With DFT-PBEsol, we obtain for a neutral zinc vacancy defect (VZn) in rhombohedral IGZO (R3m) (28 atoms/cell) a net spin moment of the cell of 2 μB and a largest spin moment on one atom of 0.405 μB.
With DFT (LDA), we obtain for bismuth at the molybdenum position (BiMo) (next to 6 S) in trigonal molybdenum sulfide selenide (P-3m1) (8.33% Bi-doped) (remark: doubtful) a net spin moment of the cell of 0.492 μB and a largest spin moment on one atom of 0.149 μB.
Calculations on nitrogen at the oxygen position (NO) in calcite-type indium borate (R-3c) (4.17% N-doped) with DFT (LDA) yield a net spin moment of the cell of 1 μB and a largest spin moment on one atom of 0.689 μB.
Calculations on arsenic at the sulfur position (AsS) in wurtzite magnesium sulfide (P63mc) (6.25% As-doped) with WC yield a net spin moment of the cell of 1 μB and a largest spin moment on one atom of 0.315 μB.
Calculations on tin at the antimony position (SnSb) (site 1 of 2) in a sheet of Bi2Sb4Se3Te6 (12.5% Sn-doped) with PBE+D3(BJ) (remark: doubtful) yield a net spin moment of the cell of 0.278 μB and a largest spin moment on one atom of 0.043 μB.
With DFT-PBE, we obtain for gallium at the carbon position (GaC) in monoclinic YNaC2O6 (C2) (1 in every 6 substituted) a net spin moment of the cell of 1 μB and a largest spin moment on one atom of 0.459 μB.
Calculations on Pt substituting for Ni in Ni2Cu3 (R-3m) (25% Pt) with DFT-PBEsol (remark: doubtful) yield a net spin moment of the cell of 0.478 μB and a largest spin moment on one atom of 0.179 μB.
Calculations on lead at the gold position (PbAu) (site 1 of 2) in orthorhombic cesium silver gold oxide Cs4AgAu3O4 (Fmm2) (1 in every 9 substituted) with DFT-PBE yield a net spin moment of the cell of 1 μB and a largest spin moment on one atom of 0.683 μB.
Calculations on P substituting for S in Sr4SSe3 (R-3m) (1 in 4) with DFT-PBEsol yield a net spin moment of the cell of 1 μB and a largest spin moment on one atom of 0.239 μB.
With DFT (LDA), we obtain for silicon at the arsenic position (SiAs) (site 3 of 3) in trigonal In2PAs (P3m1) (8.33% Si-doped) (remark: doubtful: the moment doesn't fit the electron count, so bands are partly filled on this k-mesh) a net spin moment of the cell of 0.650 μB and a largest spin moment on one atom of 0.080 μB.
With DFT-PBEsol, we obtain for niobium at the titanium position (NbTi) in baddeleyite-type titanium dioxide (P21/c) (25% Nb-doped) (remark: doubtful: the moment doesn't fit the electron count, so bands are partly filled on this k-mesh) a net spin moment of the cell of 0.707 μB and a largest spin moment on one atom of 0.137 μB.
With PBEsol+D3(BJ), we obtain for N substituting for O (site 2 of 4) in Li4SiO4 (P-1) (1 in 16) a net spin moment of the cell of 1 μB and a largest spin moment on one atom of 0.651 μB.
Calculations on neutral antisite chromium on the lithium sublattice (CrLi) in trigonal CrLiAsBr (P3m1) (36 atoms/cell) with DFT-PBE yield a net spin moment of the cell of 32 μB and a largest spin moment on one atom of 3.449 μB.
With AM05, we obtain for P substituting for S in Cd2SSe (R3m) (1 in 7) (remark: doubtful: the moment doesn't fit the electron count, so bands are partly filled on this k-mesh) a net spin moment of the cell of 0.762 μB and a largest spin moment on one atom of 0.101 μB.
Calculations on Bi substituting for W in 2H-WSe2 (P63/mmc) (1 in 8) with DFT (LDA) (remark: doubtful) yield a net spin moment of the cell of 0.000 μB and a largest spin moment on one atom of 0.000 μB.
With DFT-PBEsol, we obtain for lead at the yttrium position (PbY) in trigonal lanthanum yttrium oxide (P3m1) (1 in every 6 substituted) a net spin moment of the cell of 0.999 μB and a largest spin moment on one atom of 0.208 μB.
Calculations on a neutral tungsten vacancy defect (VW) in trigonal WMoSSe3 (P3m1) (24 atoms/cell) with PBE+D3(BJ) (remark: doubtful: the moment doesn't fit the electron count, so bands are partly filled on this k-mesh) yield a net spin moment of the cell of 0.750 μB and a largest spin moment on one atom of 0.072 μB.
With DFT (LDA), we obtain for zinc at the gallium position (ZnGa) in trigonal GaIn3Se3S (P3m1) (1 in every 4 substituted) (remark: doubtful: the moment doesn't fit the electron count, so bands are partly filled on this k-mesh) a net spin moment of the cell of 0.549 μB and a largest spin moment on one atom of 0.050 μB.
With AM05, we obtain for a neutral gallium vacancy defect (VGa) in orthorhombic scandium yttrium gallium nitride Sc2YGaN4 (Pmmm) (32 atoms/cell) (remark: doubtful: the moment doesn't fit the electron count, so bands are partly filled on this k-mesh) a net spin moment of the cell of 0.508 μB and a largest spin moment on one atom of 0.046 μB.
Calculations on a neutral Na vacancy in NaInO2 (R-3m) (28-atom cell) with DFT-r2SCAN yield a net spin moment of the cell of 1 μB and a largest spin moment on one atom of 0.093 μB.
Calculations on iron at the silicon position (FeSi) in monoclinic ScYSi2O7 (C2) (1 in every 6 substituted) with r2SCAN+rVV10 yield a net spin moment of the cell of 4 μB and a largest spin moment on one atom of 2.864 μB.
Calculations on phosphorus at the selenium position (PSe) in a sheet of molybdenum diselenide (12.5% P-doped) with DFT-PBEsol (remark: doubtful: the moment doesn't fit the electron count, so bands are partly filled on this k-mesh) yield a net spin moment of the cell of 0.871 μB and a largest spin moment on one atom of 0.135 μB.
Calculations on cadmium at the gallium position (CdGa) (site 4 of 4) in trigonal Ga4Te3Se (P3m1) (1 in every 16 substituted) with optB88-vdW (remark: doubtful) yield a net spin moment of the cell of 0.000 μB and a largest spin moment on one atom of 0.000 μB.
With DFT-PBE, we obtain for bismuth at the selenium position (BiSe) in rhombohedral manganese selenide (R-3m) (1 in every 14 substituted) (remark: doubtful: the moment doesn't fit the electron count, so bands are partly filled on this k-mesh) a net spin moment of the cell of 0.557 μB and a largest spin moment on one atom of 4.310 μB.
Calculations on neutral antisite molybdenum on the selenium sublattice (MoSe) in trigonal MoWSeTe3 (P3m1) (24 atoms/cell) with DFT (LDA) yield a net spin moment of the cell of 0.018 μB and a largest spin moment on one atom of 0.008 μB.
Calculations on a neutral aluminum vacancy defect (VAl) in tetragonal Rh-Co-Ni-Al compound Rh2CoNiAl4 (P4/mmm) (32 atoms/cell) with DFT-PBEsol (remark: doubtful) yield a net spin moment of the cell of 0.000 μB.
With LAK, we obtain for neutral antisite aluminum on the antimony sublattice (AlSb) in orthorhombic AlIn3P3Sb (Amm2) (32 atoms/cell) (remark: doubtful: the moment doesn't fit the electron count, so bands are partly filled on this k-mesh) a net spin moment of the cell of 1.222 μB and a largest spin moment on one atom of 0.097 μB.
Calculations on Ga substituting for Ni in MnNiF4 (Cmmm) (1 in 4) with DFT (LDA) yield a net spin moment of the cell of 15 μB and a largest spin moment on one atom of 4.535 μB.
With DFT-PBE, we obtain for strontium at the rubidium position (SrRb) (20-fold site) in tetragonal rubidium hafnium oxide Rb2Hf2O5 (P4/mmm) (1 in every 8 substituted) (remark: doubtful) a net spin moment of the cell of 0.184 μB and a largest spin moment on one atom of 0.008 μB.
With DFT-r2SCAN, we obtain for carbon at the nitrogen position (CN) (site 3 of 4) in alpha-germanium nitride (1 in every 16 substituted) a net spin moment of the cell of 0.999 μB and a largest spin moment on one atom of 0.425 μB.
With MS2, we obtain for antimony at the silicon position (SbSi) in cristobalite silica (P41212) (25% Sb-doped) a net spin moment of the cell of 1 μB and a largest spin moment on one atom of 0.227 μB.
Calculations on a neutral phosphorus vacancy defect (VP) (site 2 of 3) in a sheet of As4P3Br3 (30 atoms/cell) with DFT-PBE yield a net spin moment of the cell of 1 μB and a largest spin moment on one atom of 0.123 μB.